{"formula": "amorphous InGaZnO4 with a low mass density of 4.75 g cm⁻³", "case": "O atom (neighbours Zn at 1.87 Å (which has 4 O), Zn at 1.99 Å (4 O), Zn at 2.06 Å (5 O), In at 2.24 Å (5 O)), quenched sample no. 3, free of defects, convolved with a 1 eV broadening function, energies calibrated on the observed peak of ZnO", "xc": "r2SCAN with a full core hole", "remark": "not checked against measurements; a learned potential made the glass", "absolute height of the 1st of 3 peaks in the oxygen K-edge absorption spectrum [Mb]": 1.03, "oxygen K-edge photoabsorption cross section at peak 2 of 3 [Mb]": 0.61, "O K-edge absorption cross section at the 3rd of 3 peaks [Mb]": 0.58}